Computed values

Cu3Au-type InNi3, AFM, alternating (111) planes / TM (remark: doubtful: it includes the strain energy of another functional's geometry) / energy with respect to the ferromagnetically initialized state 13.56 meV per Ni atom
NiPd2 (I4/mmm), NSP calculation / HSE03 (remark: doubtful: it includes the strain energy of another functional's geometry) / energy with respect to the ferromagnetically initialized state 957.4 meV per Ni atom
NiPt5 (P4/mmm), AFM, alternating (110) planes / GGA-PBEsol (remark: doubtful: differences from other cells or methods may come from unequal k-meshes, smearings or other settings) / energy with respect to the ferromagnetically initialized state -26.68 meV per Ni atom
Ni4O4STe3 (I4mm), NSP calculation / r²SCAN (remark: doubtful: it includes the strain energy of another functional's geometry) / energy with respect to the ferromagnetically initialized state 171.2 meV per Ni atom